First-principles data

## tungsten trisulfide [I4/mcm, no. 140], at 3 GPa
rev-vdW-DF2 results
density: 5.604 g/cm³
mean distance to the nearest neighbour: 2.255 Å
shortest distance from W to another atom: 2.309 Å

## BaAl2ZrO6 [R32, no. 155]
vdW-DF results
hole mass (harmonic mean over directions): 1.066 m_e